DFT results

At the PBEsol level, CoRhAs [P-62m] (at 4 GPa) shows a change in volume of -1.859 %. According to PBE, hexagonal MoTiN<sub>2</sub> [P-6m2, #187] (at 9 GPa) has a change in volume of -2.748 %. At the PBEsol level, tetragonal ordered GaTe<sub>0.5</sub>S<sub>0.5</sub> [P4/mmm, #123] (at 4 GPa) shows a change in volume of -5.225 %. According to PBEsol, tetragonal Al<sub>2</sub>FeLa<sub>3</sub>O<sub>9</sub> [P4/mmm, #123] (at 4 GPa) has a change in volume of -1.833 %.